With HSE, we obtain for monoclinic Ag3Au3Ge10P12 (space group C2) a calculated E_gap of 0.82 eV.

Calculations on Li2Zn3Ge3P4S4 (space group P-4) (temperature: 300) with r²SCAN yield a largest eigenvalue of κ_lat (r2SCAN, phonon BTE, T = 300 K) of 18.26 W/m-K, an isotopically pure average lattice thermal conductivity at 300 K (r2SCAN, BTE) of 14.86 W/m-K, a four-phonon contribution to the total scattering rate of heat-carrying phonons at 300 K (BTE, r2SCAN) of 9.0 %, a r2SCAN BTE mean free path Λ_50 at 50% thermal conductivity accumulation at 300 K of 169.3 nm, a κ_L along a at 300 K (BTE, r2SCAN) of 18.26 W/m-K and a κ_ph(300 K) parallel to b from the Peierls–Boltzmann equation at the r²SCAN level of 18.26 W/m-K.

Calculations on tetragonal Mg13GeO12 (space group P4/nmm) with r²SCAN yield a cell volume per atom of 10.1 Å^3/atom.

With r²SCAN, we obtain for tetragonal Cu4AlS5(211) surface (space group I-4) an E_surf of 0.66 J/m^2.

With r2SCANh, we obtain for trigonal PbCu2SiSe4 (space group P3_121) a calculated E_gap of 1.78 eV.

Calculations on orthorhombic Al3AsTe3 (space group Amm2) (temperature: 300) with Boltzmann equation in PET-MAD, on a structure that the potential relaxed and DFT didn't yield a direction-averaged lattice thermal conductivity at 300 K from the phonon BTE with a machine-learning interatomic potential of 4.36 W/m-K, a largest eigenvalue of the κ_l tensor at 300 K (MLIP + BTE) of 7.48 W/m-K, a lattice contribution to the thermal conductivity at 300 K, minimized over direction (Boltzmann equation, ML interatomic potential) of 2.34 W/m-K, a ratio of maximum to minimum directional lattice thermal conductivity at 300 K from the Boltzmann transport equation with a machine learning interatomic potential of 3.20, an average lattice thermal conductivity without isotope scattering at 300 K from the Boltzmann transport equation with a machine-learned interatomic potential of 4.46 W/m-K and a mean ratio of phonon linewidth to phonon frequency at 300 K from the Boltzmann equation with MLIP force constants of 1.00 %.

Calculations on langbeinite sulfate of potash magnesia(100) surface with r²SCAN yield an E_surf of 0.63 J/m^2.

With r2SCAN+rVV10, we obtain for tetragonal Mg4SbBr5 (space group I4_1/amd) a bulk elastic modulus of 34 GPa.